DFT-HSE06 predicts that phosphorus substituting for oxygen in baddeleyite-type HfO2 (O sublattice position coordinated by 3 Hf atoms, mean separation 2.08 Å, total spin magnetization 1 μB (charge state +2), 0 μB (charge state +1), metastable state of the +1 defect) (remark: it has rearranged away from the named sites; one charge is never the lowest (negative U); such barriers missed their lab check, and real ones can be far lower) has an electron capture barrier Eb (classical, CCD, initial charge state q = +2) of 1.22 eV and an activation barrier for capture of an electron at charge +2, Marcus model of 1.13 eV.
DFT (LDA) gives wurtzite-type Al0.83Sc0.17N with gadolinium substituted on 16.7% of the cation sites (fully relaxed, single Al32Sc8Gd8N48 SQS, single domain) (remark: not checked against measurements) a piezoelectric constant e33 of 2.30 C m⁻², a piezoelectric constant e31 of -0.74 C m⁻², a piezoelectric constant e15 of -0.38 C m⁻² and an e31,eff of a substrate-clamped thin film of -2.10 C m⁻².
r2SCAN+rVV10 predicts that cubic rocksalt (B1) ZnO with 4.17% magnesium substitution on the cation sublattice (cell and ions relaxed to zero stress, single Zn46Mg2O48 SQS cell) has an ECN(Zn) of 6.0, a mean bond length at Zn sites of 2.127 Å, an ECN(Mg) of 6.0, a mean bond length at Mg sites of 2.106 Å, an ECN(O) of 6.0 and a mean bond length at O sites of 2.126 Å.
r2SCAN+rVV10 predicts that layered hexagonal phase of AlN with a gadolinium cation fraction of 16.7%, constrained to stay flat (wz (0001) in-plane lattice, ε∥ = +2%, 1 SQS, Al40Gd8N48) has a mean Bader net atomic charge on aluminum of 2.50 e, a mean Bader net atomic charge on gadolinium of 1.85 e and a mean Bader net atomic charge on nitrogen of -2.40 e.
DD-PBE0 on HSE06 geometries gives Al on Si's site next to N on Si's site in diamond cubic Si [Fd-3m] (charge -1, spin 1/2, about Cs symmetry, nucleus: Si with 4 Si at 2.33 to 2.35 Å, 2.33 Å from the atom with the most spin) a net spin within the atom's Voronoi cell of 0.026 electrons.
DD-PBE0 gives the fluorine-on-oxygen substitutional defect in InGaZnO4 (amorphous, 3 K/ps cooling) (Fermi level at the conduction band edge, reference states ½F2 and ½O2, oxygen site with original nearest neighbors Zn (1.98 Å) and In (2.15, 2.17, 2.19 Å)) (remark: a learned potential made the glass; not checked against measurements; one site in one model) a charged-state formation energy (q = +1) of -0.71 eV and a charged-state formation energy (q = -1) of 0.95 eV.
RPBE//rev-vdW-DF2 predicts that the reaction CH3NCH2* → CH3NCH* + H* on Mo/Si-terminated tetragonal MoSi2(110) has an Ea from the adsorbed reactant of 0.63 eV and an apparent activation energy relative to the gas-phase reactant of -0.39 eV.
B3LYP-D4/C-PCM predicts that the aqueous cleavage of the Ga-As bond of Ga(OH)2(H2O)-AsH2 (a cluster model of GaAs) by OH⁻ (no further explicit waters, etchant at 1 mol/L, hydrolysis) (remark: this method missed its lab check; the metal has fewer neighbors than in many solids, so may react far more easily than its film; the metal may hold too few waters; with so few waters the separated reactants lie too high, so the etchant seems too reactive; ωB97M-V's barriers on metals are below measured ones) has a Gibbs free energy increase at 25 °C between the two points that define the ωB97M-V barrier of 109.1 kJ/mol.
scalar-relativistic Hartree-Fock predicts that a pair of neutral Ta and Pt atoms in vacuum (lowest potential curve found, separated-atom asymptote set to zero) (remark: not checked against measurements; lacks spin-orbit coupling, which matters here) has an interatomic potential at 1.1 Å of 178.3 eV, an interatomic potential at 1.2 Å of 110.0 eV, an interatomic potential at 1.3 Å of 67.91 eV, an interatomic potential at 1.4 Å of 41.83 eV, an interatomic potential at 1.5 Å of 25.32 eV and an interatomic potential at 1.6 Å of 14.99 eV.
DFT-r2SCAN gives Zr on Si's site in beta-Si3N4 [P63/m] (in its lowest form at each charge) (remark: the supercell may bias an open shell's anisotropy; not checked against measurements) a dE_f/dε_∥ ((001) biaxial strain, tension positive, charge state -1, EF = E_VBM) of -289 meV/%, a strain sensitivity of the defect formation energy under [100] uniaxial tensile stress, signed minimum over orientations (q = -1, Fermi level at VBM) of -168 meV/% and an upper limit over orientations of the formation energy vs. tensile strain slope, uniaxial stress along [100], charge -1, Fermi energy at the valence band edge of -34 meV/%.
DFT-r2SCAN gives diffusion of interstitial sodium in MgO [Fm-3m] (path: the lowest for long-range travel, charge +1) (remark: a rival form or path lies close; not checked against measurements) a volume of migration, defined as +∂Em/∂p of 2.0 Å³, a minimum ∂Em/∂ε_biax over orientations, (001) plane, tensile strain positive of -325 meV/%, a strain derivative of the migration barrier for biaxial strain in the (001) plane (tensile positive), maximum over orientations of 118 meV/%, a minimum strain derivative of the migration barrier over orientations, uniaxial stress along [110] (tensile strain positive) of -174 meV/% and a maximum strain derivative of the migration barrier over orientations, uniaxial stress along [110] (tensile strain positive) of 56 meV/%.
HSE06 on r2SCAN+rVV10 geometries predicts that zincblende Al0.83Sc0.17N containing compensating cation vacancies (4.17% of cation sites) and nitrogen vacancies (4.17% of nitrogen sites) (cell and ions relaxed to zero stress, single Al38Sc8N46 SQS cell) (remark: this method missed its lab check) has a calculated band gap (counting any defect levels) of 1.90 eV.